Computed values

Crystal  Space group  Theory  Remark  Crystallographic density Dx [g cm⁻³]  measured
Fe₇Ge  I4/mmm, no. 139  DFT-r2SCAN  elastically unstable  7.93  -
Y2NiPt3Al4  P-4m2  DFT-r2SCAN  elastically unstable  8.66  -
Na₂LiB₅P₂O₁₄  P2₁/m, no. 11  DFT-r2SCAN  -  2.30  Na2LiB5P2O14 (monoclinic): density 2.309 g/cm³ (single crystal, from X-ray cell)
Mn₂SiO₅  Pnnm, no. 58  r²SCAN+U  -  3.72  -
SrBiSb  Cmcm, no. 63  r²SCAN+rVV10  -  7.19  -
MnGaF₅  Immm, no. 71  r²SCAN+U  -  3.97  MnGaF5 (α, MnCrF5 type, Cmmm): density 4.09 g/cm³ (297 K)
BaCuBiAs  P4/nmm  r²SCAN+rVV10  -  7.39  -
FeIrP  F4̄3m, no. 216  DFT-r2SCAN  elastically unstable  11.6  -